Calculated properties

| Compound | Symmetry | Functional | Result |
|---|---|---|---|
| NiPt6Zn | P4/mmm | r²SCAN | formation energy from the elements -0.23 eV/atom |
| Rh6 Ti1 W1 | P-6m2 | r²SCAN | Fermi-level density of states g(E_F) in the presence of SOC 0.63 per eV per atom; cohesive energy with SOC 5.95 eV/atom |